Relaxed structures from a DFT study of Ge on P's site in InAl3P4 (P-43m)

They can include metastable forms and reference structures, such as a clean host or a free molecule. Learned potentials proposed many of the starting structures, and made any amorphous part.

A periodic cell (Al18GeIn6P23, charge -1), relaxed in r2SCAN:
48
Lattice="-5.5794 -5.5794 5.5794 -5.5794 5.5794 5.5794 -5.5794 0 -11.1589" pbc="T T T"
P -7.064 1.467 -7.035
In -11.125 -5.552 -5.558
Al -8.354 -2.76 -5.617
In -11.152 -0.021 -5.575
In -5.567 0.024 -5.614
Al -8.382 2.79 -5.582
Ge -9.676 -4.098 -4.101
P -7.01 -1.425 -4.146
P -9.701 1.453 -4.128
Al -11.189 -2.763 -2.776
Al -5.598 -2.782 -2.789
Al -8.37 -0.009 -2.795
Al -2.784 -0.006 -2.805
Al -11.157 2.788 -2.807
Al -5.562 2.768 -2.804
P -4.119 -1.463 -1.466
P -7.032 1.45 -1.461
P -12.599 1.465 -1.477
P -7.018 -4.137 -1.438
P -9.719 -1.424 -1.434
P -9.696 4.085 -1.436
Al -8.367 -2.78 -0.018
In -11.175 0.024 0.02
In -5.572 -0.008 -0.01
Al -8.375 2.763 0.012
P -9.681 -4.128 1.438
P -4.119 1.462 1.427
P -12.595 -1.488 1.459
P -7.038 -1.45 1.45
P -9.707 1.457 1.486
P -7.032 4.103 1.452
Al -5.59 -2.783 2.796
Al -13.933 -0.041 2.809
Al -8.37 -0.005 2.797
Al -2.78 0.011 2.753
Al -5.571 2.773 2.783
P -7.044 -4.14 4.104
P -9.706 -1.462 4.121
P -4.116 -1.425 4.082
P -7.031 1.446 4.126
P -4.14 4.107 4.108
Al -8.354 -2.789 5.562
In -11.147 -0.002 5.596
Al -8.372 2.78 5.582
P -7.068 -1.432 7.039
P -9.711 1.465 7.048
P -7.04 4.111 7.01
Al -8.387 0.01 8.382

A periodic cell (Al18GeIn6P23, charge +1), relaxed in r2SCAN:
48
Lattice="-5.5794 -5.5794 5.5794 -5.5794 5.5794 5.5794 -5.5794 0 -11.1589" pbc="T T T"
P -7.056 -1.471 -9.636
P -7.07 1.446 -7.004
Al -8.298 -2.721 -5.679
In -11.155 -0.002 -5.576
In -5.526 0.018 -5.604
Al -8.358 2.768 -5.541
P -6.998 -1.429 -4.152
P -9.701 1.447 -4.124
Ge -9.557 -3.999 -4
Al -11.318 -2.761 -2.788
Al -8.353 -0.006 -2.812
Al -2.785 -0.011 -2.795
Al -11.118 2.767 -2.776
Al -5.551 2.753 -2.786
P -7.044 -4.121 -1.489
P -9.7 -1.488 -1.508
P -4.119 -1.456 -1.456
P -7.028 1.441 -1.456
P -12.582 1.45 -1.487
P -15.234 -1.43 -1.425
P -9.678 4.071 -1.42
Al -8.365 -2.793 -0.02
In -11.152 -0.014 -0.012
In -5.575 0.002 0.001
Al -8.348 2.755 0.027
P -12.553 -1.513 1.441
P -7.047 -1.444 1.44
P -9.668 -4.123 1.45
P -9.7 1.433 1.454
P -4.129 1.475 1.456
P -7.022 4.13 1.462
Al -5.586 -2.757 2.768
Al -13.896 -0.149 2.808
Al -8.367 0.003 2.793
Al -2.817 0.035 2.801
Al -11.15 2.791 2.765
Al -5.585 2.802 2.802
P -7.049 -4.066 4.133
P -9.709 -1.45 4.11
P -4.138 -1.427 4.091
P -7.029 1.462 4.134
In -5.77 5.431 5.46
Al -8.41 -2.748 5.592
In -11.163 -0.002 5.562
Al -8.379 2.783 5.578
P -7.097 -1.4 7.022
P -9.739 1.472 7.03
Al -8.383 0.055 8.359

A periodic cell (Al18GeIn6P23, charge +1, atomic moments summing to 1 μB), relaxed in r2SCAN:
48
Lattice="-5.5794 -5.5794 5.5794 -5.5794 5.5794 5.5794 -5.5794 0 -11.1589" pbc="T T T"
P -7.05 -1.457 -9.676
P -7.09 1.434 -6.993
Al -8.237 -2.755 -5.692
In -11.16 -0.009 -5.575
In -5.559 0.015 -5.591
Al -8.389 2.782 -5.56
Ge -9.681 -4.034 -4.078
P -7.014 -1.45 -4.129
P -9.703 1.445 -4.131
Al -8.374 -0.007 -2.801
Al -2.783 -0.01 -2.794
Al -11.13 2.784 -2.818
Al -5.562 2.76 -2.789
Al -11.304 -2.751 -2.718
P -7.026 -4.099 -1.461
P -9.707 -1.468 -1.47
P -4.115 -1.448 -1.456
P -12.558 1.435 -1.507
P -7.037 1.445 -1.465
P -9.701 4.116 -1.458
P -15.264 -1.442 -1.45
Al -8.378 -2.782 0.002
In -11.135 0.005 -0.004
In -5.581 0 -0.003
Al -8.354 2.775 0.003
P -12.568 -1.492 1.427
P -7.045 -1.444 1.449
P -9.685 -4.133 1.453
P -9.697 1.456 1.453
P -4.136 1.46 1.458
P -7.032 4.126 1.451
Al -5.594 -2.78 2.771
Al -8.368 0.007 2.791
Al -2.816 0.008 2.79
Al -11.133 2.8 2.78
Al -5.587 2.795 2.797
Al -13.807 -0.118 2.859
P -7.057 -4.092 4.116
P -9.709 -1.454 4.109
P -4.137 -1.468 4.117
P -7.029 1.452 4.13
In -5.667 5.532 5.518
Al -8.402 -2.777 5.582
In -11.147 -0.013 5.581
Al -8.366 2.792 5.569
P -7.081 -1.432 7.023
P -9.715 1.477 7.026
Al -8.387 0.024 8.353

A periodic cell (Al18GeIn6P23, charge +3), relaxed in r2SCAN with forces of up to 0.15 eV/Å left:
48
Lattice="-5.5794 -5.5794 5.5794 -5.5794 5.5794 5.5794 -5.5794 0 -11.1589" pbc="T T T"
P -7.085 -1.469 -9.642
P -9.723 -1.497 -7.003
P -7.175 1.391 -6.939
Al -8.192 -2.622 -5.574
In -5.451 0.124 -5.637
Al -8.477 2.757 -5.54
P -6.861 -1.298 -4.183
P -9.759 1.439 -4.104
Ge -9.237 -3.561 -3.421
Al -8.288 0.062 -2.875
Al -2.786 -0.009 -2.8
Al -11.196 2.746 -2.792
Al -5.529 2.74 -2.815
Al -11.511 -2.754 -2.618
P -7.226 -4.037 -1.734
P -9.619 -1.531 -1.638
P -4.112 -1.478 -1.49
P -12.667 1.452 -1.467
P -7.005 1.462 -1.476
P -15.281 -1.434 -1.448
P -9.751 4.019 -1.4
In -11.187 -0.001 -0.084
Al -8.347 -2.752 -0.003
In -5.55 0 -0.039
Al -8.348 2.719 0.012
P -9.612 -4.086 1.437
P -12.553 -1.553 1.358
P -7 -1.442 1.415
P -9.686 1.366 1.399
P -7.062 4.122 1.435
P -4.144 1.455 1.458
Al -11.091 2.821 2.657
Al -5.592 -2.778 2.779
Al -8.337 -0.019 2.767
Al -2.873 -0.018 2.806
Al -5.599 2.784 2.781
Al -13.682 -0.473 3.044
P -7.071 -4.066 4.124
P -9.706 -1.453 4.072
P -7.04 1.447 4.114
In -5.822 5.408 5.422
Al -8.373 2.782 5.547
Al -8.431 -2.775 5.598
In -11.136 -0.077 5.58
In -5.587 -0.006 5.564
P -7.092 -1.423 7.019
P -9.762 1.487 6.984
Al -8.439 0.037 8.339

A periodic cell (Al18GeIn6P23, charge +3, atomic moments summing to 1 μB), relaxed in r2SCAN:
48
Lattice="-5.5794 -5.5794 5.5794 -5.5794 5.5794 5.5794 -5.5794 0 -11.1589" pbc="T T T"
P -7.058 -1.473 -9.663
P -7.065 1.421 -7.026
Al -8.19 -2.609 -5.768
In -5.526 0.046 -5.612
Al -8.392 2.75 -5.577
P -7.01 -1.412 -4.115
P -9.717 1.443 -4.144
Ge -9.197 -3.787 -3.61
Al -2.788 -0.019 -2.786
Al -8.365 0.055 -2.799
Al -11.152 2.749 -2.822
Al -5.543 2.736 -2.775
Al -11.358 -2.61 -2.624
P -7.181 -4.06 -1.61
P -15.239 -1.457 -1.471
P -4.126 -1.457 -1.46
P -9.683 -1.422 -1.455
P -12.621 1.428 -1.506
P -7.027 1.454 -1.45
P -9.75 4.021 -1.397
Al -8.399 -2.775 0.029
In -11.193 0.044 0.017
In -5.583 -0.012 -0.008
Al -8.349 2.736 0.036
P -12.542 -1.557 1.396
P -7.04 -1.457 1.439
P -4.142 1.46 1.441
P -7.049 4.133 1.445
P -9.677 -4.144 1.464
P -9.695 1.422 1.462
Al -11.113 2.804 2.748
Al -5.592 -2.781 2.758
Al -8.356 -0.016 2.79
Al -2.826 0.021 2.759
Al -5.59 2.785 2.77
Al -13.794 -0.378 2.93
P -7.048 -4.077 4.123
P -9.707 -1.457 4.097
P -4.154 -1.438 4.095
P -7.041 1.463 4.108
In -5.79 5.369 5.377
Al -8.411 -2.778 5.592
In -11.171 -0.045 5.55
In -5.592 0.019 5.556
Al -8.38 2.781 5.551
P -7.067 -1.418 7.003
P -9.759 1.476 6.983
Al -8.423 0.03 8.312

A periodic cell (Al18GeIn6P23, atomic moments summing to 0.5 μB), relaxed in r2SCAN with forces of up to 0.15 eV/Å left:
48
Lattice="-5.5794 -5.5794 5.5794 -5.5794 5.5794 5.5794 -5.5794 0 -11.1589" pbc="T T T"
P -7.046 -1.466 -9.674
P -7.072 1.454 -7.012
Al -8.329 -2.748 -5.662
In -11.155 -0.007 -5.576
In -5.547 0.022 -5.601
Al -8.371 2.783 -5.556
P -7.012 -1.438 -4.153
Ge -9.633 -4.072 -4.077
P -9.697 1.445 -4.126
Al -11.268 -2.772 -2.791
Al -5.586 -2.787 -2.802
Al -8.359 -0.014 -2.803
Al -2.778 -0.01 -2.791
Al -11.131 2.779 -2.795
Al -5.553 2.756 -2.792
P -7.04 -4.134 -1.477
P -9.716 -1.467 -1.485
P -4.119 -1.462 -1.46
P -7.028 1.441 -1.458
P -12.582 1.457 -1.489
P -15.265 -1.443 -1.442
P -9.689 4.075 -1.419
Al -8.367 -2.787 -0.028
In -11.156 0.001 -0.004
In -5.568 -0.002 0.002
In -0.056 -0.026 -0.014
Al -8.356 2.756 0.022
P -9.665 -4.124 1.447
P -12.562 -1.504 1.447
P -7.046 -1.45 1.442
P -4.125 1.476 1.447
P -9.704 1.444 1.47
P -7.024 4.119 1.458
Al -5.59 -2.768 2.781
Al -13.917 -0.11 2.802
Al -8.368 -0.002 2.795
Al -2.801 0.025 2.778
Al -5.578 2.796 2.802
P -7.045 -4.097 4.122
P -9.711 -1.452 4.117
P -4.13 -1.423 4.085
P -7.033 1.458 4.13
Al -8.385 -2.765 5.577
In -11.161 0.007 5.575
Al -8.37 2.788 5.583
P -7.087 -1.411 7.027
P -9.726 1.471 7.037
Al -8.386 0.036 8.371

A periodic cell (Al18GeIn6P23, charge +2, atomic moments summing to 1.5 μB), relaxed in r2SCAN:
48
Lattice="-5.5794 -5.5794 5.5794 -5.5794 5.5794 5.5794 -5.5794 0 -11.1589" pbc="T T T"
P -7.046 -1.452 -9.685
P -7.071 1.427 -7.008
Al -8.232 -2.645 -5.759
In -5.55 0.011 -5.589
Al -8.395 2.779 -5.565
P -7.029 -1.458 -4.111
P -9.709 1.445 -4.131
Ge -9.623 -4.05 -4.039
Al -8.37 0.019 -2.799
Al -2.781 -0.022 -2.785
Al -11.141 2.784 -2.821
Al -5.558 2.756 -2.779
Al -11.342 -2.649 -2.657
P -7.025 -4.111 -1.455
P -15.26 -1.454 -1.464
P -9.682 -1.463 -1.462
P -4.123 -1.457 -1.461
P -12.591 1.436 -1.495
P -7.034 1.447 -1.462
P -9.715 4.081 -1.433
Al -8.373 -2.804 0.016
In -11.163 0.011 0.01
In -5.582 -0.01 -0.008
Al -8.343 2.762 0.015
P -12.578 -1.502 1.432
P -7.045 -1.454 1.441
P -4.142 1.47 1.444
P -9.688 -4.144 1.466
P -9.688 1.437 1.452
P -7.035 4.128 1.451
Al -5.6 -2.785 2.761
Al -8.36 -0.011 2.789
Al -2.814 0.025 2.757
Al -11.129 2.776 2.779
Al -5.597 2.79 2.788
Al -13.797 -0.171 2.924
P -7.045 -4.099 4.117
P -9.704 -1.458 4.105
P -4.156 -1.431 4.084
P -7.038 1.454 4.119
In -5.641 5.529 5.512
Al -8.401 -2.788 5.571
In -11.131 -0.031 5.591
In -5.587 0.015 5.572
Al -8.364 2.794 5.556
P -7.076 -1.425 7.005
P -9.714 1.485 7.018
Al -8.405 0.028 8.344

A periodic cell (Al36GeIn12P47, charge -1), relaxed in r2SCAN:
96
Lattice="5.5794 11.1589 5.5794 5.5794 5.5794 -11.1589 -5.5794 11.1589 -5.5794" pbc="T T T"
In 0.024 16.773 -16.709
Ge 1.485 18.227 -15.248
Al 2.789 11.159 -13.946
Al -0.006 13.959 -13.95
Al 2.799 16.704 -13.932
Al 2.791 22.303 -13.943
P 4.124 12.612 -12.61
P 1.458 15.255 -12.589
P 4.129 18.192 -12.604
P 4.112 23.783 -12.621
Al 2.798 8.368 -11.157
In 0.007 11.178 -11.155
In 0.004 16.758 -11.186
In 5.584 16.763 -11.15
Al 2.789 19.536 -11.168
In 5.574 22.334 -11.16
In 5.583 11.143 -11.15
Al 2.793 13.938 -11.149
P 4.096 9.725 -9.693
P 1.464 12.625 -9.694
P 7.04 12.613 -9.694
P -1.444 15.297 -9.716
P 4.128 15.287 -9.705
P 1.46 18.203 -9.703
P 7.046 18.197 -9.689
P 4.125 20.869 -9.703
P 7.037 23.778 -9.697
Al 2.794 5.573 -8.367
Al 0.002 8.375 -8.366
Al -2.793 11.152 -8.36
Al 2.772 11.162 -8.364
Al 5.576 13.948 -8.369
Al 0.005 13.955 -8.384
Al 2.789 16.738 -8.371
Al 8.373 16.738 -8.361
Al 5.584 19.535 -8.369
Al 2.789 22.319 -8.366
Al 5.55 8.388 -8.347
P -1.445 12.632 -7.07
P 4.082 7.053 -7.018
P 1.44 9.717 -7.02
P 7.018 9.731 -7.006
P 4.112 12.623 -7.035
P 1.455 15.287 -7.038
P 7.031 15.279 -7.032
P 4.121 18.203 -7.042
P 9.687 18.191 -7.047
P 1.452 20.868 -7.03
P 7.033 20.868 -7.028
P 4.116 23.78 -7.034
Al 2.788 2.796 -5.572
In 0 5.598 -5.569
Al -2.796 8.38 -5.58
Al 2.768 8.376 -5.568
In -0.033 11.178 -5.571
In 5.576 11.18 -5.561
Al -2.774 13.968 -5.603
Al 2.783 13.952 -5.576
Al 8.367 13.95 -5.567
In 5.583 16.749 -5.58
In 0.013 16.76 -5.578
Al 2.796 19.537 -5.577
P 1.46 7.045 -4.109
P -1.437 9.677 -4.116
P 4.117 9.707 -4.12
P 1.45 12.624 -4.114
P 7.031 12.625 -4.105
P -1.431 15.31 -4.137
P 4.124 15.288 -4.124
P 9.691 15.276 -4.131
P 1.471 18.206 -4.123
P 7.037 18.198 -4.117
P 4.132 20.871 -4.129
Al -0.003 2.788 -2.777
Al 2.791 5.582 -2.803
Al 0.004 8.36 -2.783
Al 5.579 8.373 -2.79
Al 2.782 11.159 -2.787
Al -0.014 13.957 -2.784
Al 5.578 13.958 -2.78
Al 2.789 16.74 -2.787
Al 0.008 19.529 -2.787
P 1.461 4.147 -1.479
P 4.119 7.043 -1.464
P 4.113 12.624 -1.456
P 4.12 18.201 -1.458
P 1.444 20.855 -1.463
P 1.45 9.707 -1.447
P 1.453 15.289 -1.449
P 7.026 15.29 -1.442
Al 2.786 8.369 0.002
In 5.574 11.169 0.006
Al 2.786 13.955 0.009
P 4.123 9.7 1.456
P 7.037 12.617 1.461
P 4.128 15.288 1.456

A periodic cell (Al36GeIn12P47, charge +1), relaxed in r2SCAN:
96
Lattice="5.5794 11.1589 5.5794 5.5794 5.5794 -11.1589 -5.5794 11.1589 -5.5794" pbc="T T T"
P 1.441 15.22 -12.592
Al 2.792 13.906 -11.159
In -0.014 16.729 -11.194
Al 2.761 19.484 -11.201
P 4.044 9.732 -9.747
P 1.436 12.601 -9.727
P -1.468 15.272 -9.741
P 4.119 15.267 -9.722
P 1.439 18.174 -9.728
P 4.09 20.835 -9.75
Al 5.376 8.341 -8.399
Al 2.74 11.16 -8.38
Al 5.567 13.933 -8.391
Al 0.004 13.955 -8.417
Al 2.776 16.719 -8.396
Al 5.544 19.511 -8.404
Al 2.769 22.283 -8.399
Al 5.583 25.063 -8.366
P 7.002 9.624 -7.124
P 1.423 9.692 -7.052
P -1.43 12.602 -7.111
P 4.106 12.601 -7.064
P 1.447 15.274 -7.056
P 4.094 18.184 -7.064
P 9.662 18.236 -7.072
P 1.434 20.844 -7.059
P 6.99 20.851 -7.07
P 4.089 23.752 -7.068
P 4.031 7.001 -7.019
P 7.019 15.272 -7.047
Al -2.77 13.964 -5.728
In 10.986 16.65 -5.698
Al 2.738 8.367 -5.581
In 5.556 11.124 -5.632
In -0.027 11.154 -5.598
Al 2.771 13.931 -5.601
Al 8.343 13.92 -5.612
In -0.003 16.744 -5.607
In 5.544 16.729 -5.607
Al 2.771 19.517 -5.605
Al 8.301 19.535 -5.595
In 5.552 22.311 -5.603
P 4.112 9.685 -4.153
P 7.019 12.581 -4.159
P -1.467 15.263 -4.171
P 4.101 15.265 -4.151
P 1.437 7.012 -4.145
P -1.422 9.643 -4.143
P 1.443 12.595 -4.146
P 9.681 15.261 -4.094
P 1.446 18.194 -4.124
P 7 18.177 -4.145
P 4.102 20.843 -4.148
Ge -4.011 12.686 -4.036
Al 2.789 5.577 -2.836
Al 0.007 8.324 -2.792
Al 5.567 8.353 -2.818
Al -2.75 11.022 -2.756
Al 2.774 11.135 -2.816
Al -0.021 13.92 -2.825
Al 5.545 13.918 -2.824
Al 2.769 16.711 -2.808
Al 8.3 16.721 -2.791
Al -0.029 19.518 -2.8
Al 5.553 19.516 -2.805
Al 2.789 22.321 -2.832
P 1.437 4.148 -1.522
P -1.472 7.008 -1.476
P 4.112 7.027 -1.483
P 1.45 9.683 -1.471
P -1.456 12.585 -1.473
P 4.094 12.596 -1.486
P 6.991 15.243 -1.48
P 1.427 15.259 -1.484
P -1.483 18.167 -1.484
P 4.094 18.177 -1.483
P 1.479 20.874 -1.439
In -0.009 5.562 -0.019
Al 2.781 8.351 -0.02
In 0.002 11.137 -0.012
In 5.56 11.149 -0.034
Al 2.765 13.929 -0.03
Al 8.352 13.934 -0.025
In -0.022 16.713 -0.027
In 5.554 16.724 -0.024
Al 2.791 19.489 0.011
P 1.446 7.023 1.437
P 4.116 9.696 1.439
P 1.445 12.607 1.444
P 7.017 12.599 1.427
P 4.097 15.265 1.422
P 1.435 18.161 1.437
Al 2.764 5.544 2.741
Al 5.577 13.956 2.74
Al 2.759 11.134 2.759
Al 2.774 16.71 2.772

A periodic cell (Al36GeIn12P47, atomic moments summing to 0.5 μB), relaxed in r2SCAN:
96
Lattice="5.5794 11.1589 5.5794 5.5794 5.5794 -11.1589 -5.5794 11.1589 -5.5794" pbc="T T T"
P 1.452 15.233 -12.594
Al 2.796 13.922 -11.157
In -0.003 16.741 -11.195
Al 2.775 19.51 -11.19
P 4.068 9.726 -9.724
P 1.458 12.613 -9.711
P -1.456 15.281 -9.734
P 4.127 15.275 -9.716
P 1.449 18.187 -9.721
P 4.109 20.851 -9.731
Al 5.457 8.359 -8.381
Al 2.758 11.158 -8.373
Al 5.576 13.94 -8.381
Al 0.01 13.957 -8.408
Al 2.782 16.726 -8.389
Al 5.563 19.521 -8.389
Al 2.779 22.299 -8.385
Al 5.579 25.088 -8.37
P 7.006 9.673 -7.074
P -1.431 12.618 -7.102
P 4.107 12.613 -7.054
P 4.106 18.19 -7.058
P 9.675 18.216 -7.062
P 7.007 20.86 -7.05
P 4.103 23.763 -7.054
P 4.056 7.027 -7.02
P 1.432 9.7 -7.04
P 1.45 15.282 -7.047
P 7.027 15.278 -7.04
P 1.443 20.855 -7.046
Al -2.77 13.962 -5.683
Al 2.755 8.372 -5.576
In -0.031 11.164 -5.589
In 5.567 11.151 -5.605
Al 2.779 13.942 -5.591
Al 8.355 13.936 -5.589
In 5.564 16.74 -5.595
In 11.086 16.727 -5.62
In -0.002 16.75 -5.593
Al 2.783 19.523 -5.595
Al 8.335 19.532 -5.59
In 5.572 22.326 -5.586
P -1.457 15.276 -4.157
P 1.452 7.029 -4.129
P -1.426 9.652 -4.132
P 4.116 9.698 -4.139
Ge -4.052 12.649 -4.08
P 1.446 12.606 -4.138
P 7.024 12.601 -4.133
P 4.115 15.277 -4.141
P 9.69 15.274 -4.114
P 1.459 18.196 -4.126
P 7.019 18.188 -4.131
P 4.117 20.854 -4.144
Al 2.793 5.579 -2.825
Al 0.009 8.339 -2.788
Al 5.575 8.363 -2.808
Al -2.761 11.061 -2.769
Al 2.776 11.145 -2.804
Al -0.016 13.934 -2.808
Al 5.562 13.937 -2.803
Al 2.781 16.723 -2.799
Al 8.335 16.727 -2.788
Al -0.009 19.524 -2.794
Al 5.566 19.523 -2.798
Al 2.793 22.315 -2.81
P 1.45 4.147 -1.511
P -1.465 7.019 -1.468
P 4.115 7.036 -1.479
P 1.453 9.691 -1.46
P -1.457 12.595 -1.467
P 4.104 12.608 -1.475
P 1.439 15.272 -1.469
P 7.009 15.267 -1.462
P -1.475 18.186 -1.473
P 4.107 18.187 -1.472
P 1.461 20.871 -1.451
In -0.002 5.559 -0.011
Al 2.789 8.36 -0.008
In 0.004 11.158 -0.008
In 5.569 11.161 -0.017
Al 2.777 13.94 -0.014
Al 8.36 13.94 -0.012
In -0.011 16.733 -0.015
In 5.569 16.741 -0.006
Al 2.788 19.514 0.002
P 1.451 7.027 1.444
P 4.123 9.702 1.448
P 7.03 12.606 1.444
P 4.112 15.277 1.436
P 1.448 18.18 1.447
P 1.453 12.612 1.451
Al 2.777 5.555 2.765
Al 2.776 11.149 2.775
Al 5.577 13.951 2.765
Al 2.78 16.723 2.781

A periodic cell (Al36GeIn12P47, charge +2, atomic moments summing to 1.6 μB), relaxed in r2SCAN:
96
Lattice="5.5794 11.1589 5.5794 5.5794 5.5794 -11.1589 -5.5794 11.1589 -5.5794" pbc="T T T"
P 1.429 15.248 -12.591
Al 2.807 13.927 -11.15
In 0.005 16.75 -11.149
Al 2.782 19.52 -11.144
P 4.102 9.73 -9.721
P 1.454 12.605 -9.717
P -1.453 15.279 -9.715
P 4.121 15.284 -9.71
P 1.458 18.189 -9.693
P 4.127 20.855 -9.715
Al 2.771 11.175 -8.359
Al 0.027 13.966 -8.401
Al 5.586 13.958 -8.371
Al 2.796 16.736 -8.365
Al 0.008 19.532 -8.367
Al 5.578 19.524 -8.375
Al 2.795 22.304 -8.377
Al 5.582 25.077 -8.379
Al 5.439 8.466 -8.253
P -1.415 12.595 -7.087
P 4.081 7.014 -7.002
P 1.453 9.699 -7.042
P 7.042 9.707 -7.03
P 4.124 12.623 -7.048
P 1.461 15.276 -7.035
P 7.038 15.29 -7.038
P 4.122 18.197 -7.043
P 1.457 20.863 -7.038
P 7.032 20.857 -7.043
P 4.117 23.768 -7.046
Al -2.665 14.047 -5.728
Al 2.767 8.386 -5.562
In 0.019 11.17 -5.584
In 5.565 11.186 -5.568
Al 8.368 13.949 -5.598
Al 2.798 13.952 -5.578
In 5.575 16.743 -5.587
In 0.021 16.767 -5.603
Al 2.789 19.525 -5.592
Al 8.351 19.53 -5.578
In 5.575 22.313 -5.594
P -1.423 9.668 -4.158
P 1.451 7.025 -4.135
P 4.132 9.697 -4.128
P 1.473 12.61 -4.128
P 7.053 12.619 -4.124
Ge -4.076 12.703 -4.084
P -1.441 15.288 -4.126
P 4.13 15.283 -4.131
P 9.701 15.277 -4.105
P 1.463 18.198 -4.113
P 7.031 18.195 -4.128
P 4.125 20.852 -4.138
Al 2.809 5.596 -2.817
Al 0.019 8.347 -2.781
Al 2.801 11.156 -2.791
Al 0.022 13.941 -2.805
Al 5.574 13.946 -2.798
Al 2.79 16.724 -2.793
Al 8.343 16.738 -2.793
Al -0.011 19.529 -2.798
Al 5.575 19.526 -2.796
Al 2.795 22.317 -2.825
Al -2.676 11.001 -2.684
P 1.447 4.151 -1.485
P -1.456 7.03 -1.466
P 4.119 7.043 -1.463
P 1.458 9.703 -1.465
P -1.466 12.623 -1.473
P 4.123 12.616 -1.466
P 1.452 15.275 -1.46
P 7.03 15.272 -1.463
P -1.456 18.194 -1.464
P 4.121 18.189 -1.471
P 1.483 20.857 -1.466
In 0.011 5.599 0.002
Al 2.796 8.378 -0.001
In 0.016 11.147 0.008
In 5.58 11.163 -0.013
Al 2.791 13.944 -0.009
Al 8.371 13.946 -0.013
In -0.003 16.732 -0.011
In 5.574 16.733 -0.014
Al 2.787 19.498 -0.005
P 7.039 12.615 1.443
P 4.125 15.278 1.444
P 1.462 7.049 1.454
P 4.13 9.71 1.45
P 1.46 12.62 1.452
P 1.459 18.177 1.451
Al 2.786 5.594 2.778
Al 2.787 11.154 2.778
Al 5.59 13.951 2.762
Al 2.794 16.723 2.785
P 4.121 12.642 4.112
In 5.525 11.103 5.517

A periodic cell (Al18GeIn6P23, charge +3), relaxed in HSE06 with forces of up to 0.12 eV/Å left:
48
Lattice="-5.5794 -5.5794 5.5794 -5.5794 5.5794 5.5794 -5.5794 0 -11.1589" pbc="T T T"
P -7.086 -1.479 -9.644
P -9.714 -1.493 -6.997
P -7.188 1.382 -6.929
Al -8.184 -2.618 -5.568
In -5.441 0.137 -5.642
Al -8.48 2.763 -5.537
P -6.852 -1.287 -4.185
P -9.759 1.428 -4.114
Ge -9.228 -3.547 -3.4
Al -8.284 0.068 -2.874
Al -2.795 -0.002 -2.798
Al -11.19 2.739 -2.798
Al -5.53 2.743 -2.81
Al -11.517 -2.755 -2.597
P -7.223 -4.034 -1.739
P -9.619 -1.524 -1.644
P -4.115 -1.479 -1.486
P -12.665 1.455 -1.466
P -6.999 1.459 -1.472
P -9.758 4.013 -1.393
In -11.184 0.003 -0.085
Al -8.349 -2.747 -0.01
In -5.552 -0.007 -0.035
Al -8.347 2.713 0.011
P -9.608 -4.072 1.439
P -12.548 -1.545 1.356
P -7.002 -1.448 1.42
P -9.69 1.365 1.399
P -7.072 4.122 1.438
P -4.146 1.454 1.45
Al -11.088 2.824 2.656
Al -5.585 -2.775 2.784
Al -8.335 -0.014 2.767
Al -2.876 -0.017 2.797
Al -5.598 2.781 2.771
Al -13.689 -0.471 3.047
P -7.07 -4.065 4.118
P -9.701 -1.451 4.07
P -7.04 1.454 4.111
In -5.842 5.381 5.396
Al -8.427 -2.777 5.596
In -11.13 -0.091 5.589
In -5.596 -0.009 5.56
Al -8.381 2.773 5.55
P -7.087 -1.43 7.023
P -9.769 1.48 6.986
Al -8.434 0.04 8.336
P -9.7 -1.436 9.701

A periodic cell (Al18GeIn6P23, charge +2, net moment 3 μB), relaxed in HSE06:
48
Lattice="-5.5794 -5.5794 5.5794 -5.5794 5.5794 5.5794 -5.5794 0 -11.1589" pbc="T T T"
P -7.045 -1.458 -9.682
P -7.07 1.419 -7.002
Al -8.214 -2.625 -5.78
In -5.555 0.011 -5.569
Al -8.393 2.779 -5.563
P -7.037 -1.464 -4.104
P -9.708 1.443 -4.134
Ge -9.623 -4.052 -4.039
Al -8.369 0.023 -2.798
Al -2.784 -0.018 -2.792
Al -11.137 2.78 -2.821
Al -5.56 2.76 -2.775
Al -11.363 -2.627 -2.635
P -7.031 -4.106 -1.461
P -15.258 -1.458 -1.467
P -9.676 -1.468 -1.467
P -4.119 -1.456 -1.461
P -12.583 1.429 -1.492
P -7.03 1.446 -1.458
P -9.728 4.084 -1.422
Al -8.37 -2.803 0.021
In -11.142 0.013 0.008
In -5.58 -0.014 -0.009
Al -8.343 2.762 0.015
P -12.569 -1.496 1.421
P -7.042 -1.453 1.445
P -4.143 1.466 1.439
P -9.69 -4.135 1.468
P -9.684 1.443 1.457
P -7.034 4.125 1.452
Al -5.595 -2.788 2.757
Al -8.361 -0.01 2.792
Al -2.812 0.027 2.751
Al -11.125 2.779 2.781
Al -5.595 2.785 2.782
Al -13.778 -0.196 2.947
P -7.045 -4.097 4.111
P -9.704 -1.458 4.11
P -4.162 -1.422 4.081
P -7.043 1.461 4.116
In -5.664 5.504 5.488
Al -8.401 -2.792 5.57
In -11.142 -0.028 5.584
In -5.591 0.023 5.567
Al -8.371 2.789 5.56
P -7.077 -1.421 7
P -9.719 1.474 7.015
Al -8.404 0.03 8.345

A periodic cell (Al18GeIn6P23, charge +1), relaxed in HSE06 with forces of up to 0.12 eV/Å left:
48
Lattice="-5.5794 -5.5794 5.5794 -5.5794 5.5794 5.5794 -5.5794 0 -11.1589" pbc="T T T"
P -7.057 -1.47 -9.624
P -7.082 1.445 -6.99
Al -8.294 -2.722 -5.698
In -5.534 0.019 -5.593
Al -8.364 2.772 -5.529
P -7.008 -1.441 -4.149
P -9.698 1.43 -4.125
Ge -9.537 -3.978 -3.977
Al -11.335 -2.761 -2.78
Al -8.351 -0.011 -2.803
Al -2.786 -0.008 -2.796
Al -11.103 2.767 -2.783
Al -5.548 2.752 -2.782
P -7.041 -4.128 -1.486
P -9.706 -1.497 -1.513
P -4.117 -1.456 -1.459
P -7.024 1.439 -1.454
P -12.564 1.451 -1.492
P -15.224 -1.429 -1.432
P -9.683 4.071 -1.405
Al -8.362 -2.793 -0.025
In -11.141 -0.014 -0.014
In -5.574 -0.004 0
Al -8.346 2.75 0.029
P -9.665 -4.118 1.449
P -12.542 -1.509 1.442
P -7.049 -1.447 1.439
P -4.137 1.482 1.45
P -9.702 1.436 1.461
P -7.023 4.129 1.463
Al -5.578 -2.751 2.761
Al -13.888 -0.157 2.822
Al -8.366 0.003 2.792
Al -2.824 0.048 2.795
Al -11.152 2.789 2.772
Al -5.588 2.801 2.804
P -7.047 -4.056 4.122
P -9.708 -1.447 4.113
P -4.135 -1.419 4.087
P -7.037 1.466 4.134
In -5.806 5.394 5.415
Al -8.408 -2.749 5.591
In -11.164 -0.003 5.564
In -5.58 0.001 5.576
Al -8.38 2.788 5.58
P -7.099 -1.395 7.019
P -9.737 1.47 7.026
Al -8.378 0.065 8.357
